Computed values

Task: estimate the B3LYP-D4/C-PCM result for the first intermediate in the aqueous cleavage of the Si-O bond of Si(OCH3)2(CH2OC(O)(CH2CH2CH3))-OCH3 by acid hydrolysis with H3O⁺ (3 further explicit waters, etchant at 1 mol/L, associative path; at this point: adduct).
Answer: Si–O distance to the leaving group 1.643 Å

Q: What does DD-PBE0 on HSE06 geometries give for As on Si's site next to a vacancy of Si in diamond cubic Si in Fd-3m (charge 0, spin 1/2, about Cs symmetry, nucleus: Si with 4 Si at 2.35 to 2.36 Å, 3.83 Å from the atom with the most spin, mean of 2 alike)?
A: The local spin population from Voronoi analysis is 0.037 electrons.